pyrite FeS2, (100) surface plane, no spin | r2SCAN+rVV10 | surface energy per unit area 1.47 J m-2
CsPd3Te2 (space group R-3m), (01-12) surface | r2SCAN+rVV10 | surface energy per unit area 0.30 J m-2
CsPt5GaSb2 (space group P4/mmm), (001) surface plane | r2SCAN+rVV10 | surface energy per unit area 0.39 J m-2
Ba2AuAl (space group P21/m), (101) surface plane | DFT-r2SCAN | surface energy per unit area 0.49 J m-2
KPd3H (space group Pm-3m), (100) surface | r2SCAN+rVV10 (remark: perhaps lowered by a distortion) | surface energy per unit area 0.57 J m-2
RhOF (space group P21/c), (10-1) surface plane | DFT-r2SCAN | surface energy per unit area 1.33 J m-2
NbSiAs (space group Cmcm), (010) surface | DFT-PBE | surface energy per unit area 0.14 J m-2
CsCl-type RhIn (space group Pm-3m), (211) surface plane | r2SCAN+rVV10 | surface energy per unit area 1.72 J m-2
BaNiSn3 (space group I4mm), (103) surface plane, no spin | r2SCAN+rVV10 | surface energy per unit area 0.89 J m-2
antiperovskite Ca3SnO (space group Pm-3m), (100) surface plane | r2SCAN+rVV10 (remark: may be polar) | surface energy per unit area 1.20 J m-2
Hg2CdCl6 (space group P-31m), (10-12) surface plane | r2SCAN+rVV10 | surface energy per unit area 0.18 J m-2
TiAuSn (space group F-43m), (311) surface plane | r2SCAN+rVV10 | surface energy per unit area 1.16 J m-2
ScPt2Al (space group Fm-3m), (110) surface plane | DFT-r2SCAN | surface energy per unit area 1.24 J m-2
NbSiSb (space group P4/nmm), (001) surface plane | r2SCAN+rVV10 | surface energy per unit area 1.14 J m-2
BaAuSn3 (space group I4mm), (101) surface plane | DFT-PBE | surface energy per unit area 0.54 J m-2
BaZn (space group Pm-3m), (211) surface plane | DFT-PBE | surface energy per unit area 0.47 J m-2
SrPdH (space group Cmcm), (010) surface plane | DFT-r2SCAN | surface energy per unit area 0.49 J m-2
Zr3Te (space group I-4), (110) surface plane | DFT-r2SCAN | surface energy per unit area 1.31 J m-2
IrBe (space group Cmcm), (010) surface plane | DFT-PBE | surface energy per unit area 2.18 J m-2
CaW2Al4 (space group I4/mmm), (211) surface | DFT-r2SCAN | surface energy per unit area 1.90 J m-2
LaSi2 (space group P6/mmm), (20-21) surface | DFT-PBE | surface energy per unit area 0.81 J m-2
Ti2GaN (space group P63/mmc), (20-23) surface | DFT-r2SCAN | surface energy per unit area 2.10 J m-2
WP2 (space group Cmc21), (041) surface | r2SCAN+rVV10 | surface energy per unit area 2.15 J m-2
CaAuSb (space group P63/mmc), (0001) surface plane | DFT-PBE | surface energy per unit area 0.59 J m-2
FeTiTe (space group F-43m), (111) surface plane, no spin | r2SCAN+rVV10 (remark: may be polar) | surface energy per unit area 1.92 J m-2
LaRuSi3 (space group I4mm), (101) surface plane | DFT-r2SCAN | surface energy per unit area 1.51 J m-2
TlPb2Br4Cl3 (space group C2/m), (40-1) surface plane | r2SCAN+rVV10 (remark: may be polar) | surface energy per unit area 0.23 J m-2
PdAu (space group Pmma), (011) surface | DFT-r2SCAN | surface energy per unit area 1.28 J m-2
NbAs2 (space group C2/m), (20-1) surface plane | r2SCAN+rVV10 | surface energy per unit area 1.33 J m-2
demicheleite-(Cl) (BiSCl), (001) surface plane | r2SCAN+rVV10 | surface energy per unit area 0.34 J m-2
CeRh2Si2 (space group I4/mmm), (112) surface plane | DFT-PBE | surface energy per unit area 1.60 J m-2
RaThN2 (space group R-3m), (10-14) surface plane | DFT-r2SCAN | surface energy per unit area 0.42 J m-2